DFT results

r²SCAN+rVV10 gives Bi4As2S3 in Pnma a density of 7.55 g/cm³, an energy above competing phases of 78 meV/atom and a cohesive energy of 3.03 eV/atom.
r²SCAN+rVV10 predicts that HgZn4Se5 in I-4 has a density of 6.04 g/cm³, an energy above competing phases of 9 meV/atom and a cohesive energy of 2.80 eV/atom.
r2SCAN predicts that BaSnRuO5 in R3m has a density of 7.12 g/cm³.
r²SCAN+rVV10 gives LiCrTe2 in Fd-3m a density of 5.62 g/cm³, an energy above competing phases of 35 meV/atom and a cohesive energy of 3.30 eV/atom.
r²SCAN+rVV10 predicts that ZrVSbO7 in Cc has a density of 5.41 g/cm³, an energy above competing phases of 60 meV/atom and a cohesive energy of 5.85 eV/atom.
r2SCAN gives Nb6Mn6BeSi4B in P-62m a density of 6.84 g/cm³, an energy above competing phases of 36 meV/atom, a cohesive energy of 5.32 eV/atom and a states at Fermi level of 0.54 per eV per atom.
r²SCAN+rVV10 gives FeCuAsI in P21/c a density of 6.41 g/cm³, an energy above competing phases of 88 meV/atom and a cohesive energy of 3.50 eV/atom.
r²SCAN+U gives MnTi2GeO6 in R3 a density of 4.53 g/cm³ and an energy above competing phases of 142 meV/atom.